DFT results

bare Ru(0001), band of the rock of CH3 bonded to N (mixed with the antisymmetric N-C stretch of CH3 bonded to N; the 3rd highest in wavenumber of 4 such; one mode per cell) at the reacting site after the step Hf(NMe2)4 → Hf(NMe2)3* + NMe2*, 1.0 nm² cell
functional: DFT-PBEsol
remark: not checked against measurements; the product may have lower forms
infrared intensity per cell for polarization perpendicular to the surface: 0.0 km/mol

SiO2(101) (α-cristobalite, 4.9 single silanols/nm²), band of the O-C stretch of CH2 bonded to C and O (mixed with the rock of CH3 bonded to C; the 2nd highest in wavenumber of 3 such; one mode per cell) at the reacting site after the step O-H* + Hf(OEt)4 → O-Hf(OEt)3* + EtOH, 1.6 nm² per periodic cell
functional: DFT-PBEsol
remark: not checked against measurements; the product may have lower forms; rough, from few k-points
IR intensity per cell summed over both in-plane directions: 110 km/mol